First-principles data

hybrid DFT (HSE06) gives the Cl_O–V_O complex in monoclinic ZrO2 (charge 0, spin 1/2, on the O site with 3 Zr at a mean 2.09 Å and the O site with 3 Zr at a mean 2.09 Å, about C1 symmetry, nucleus: Zr with 6 O at 2.03 to 2.32 Å, 4.01 Å from the atom with the most spin) (remark: hardly checked against measurements for such a metal; much of the isotropic part may be the PAW potential's error; the isotropic part is numerically unsure by about 3 MHz; the orbital term is left out, and may be large; the isotropic part lacks core polarization) an isotropic ⁹¹Zr HFCC of 16.3 MHz.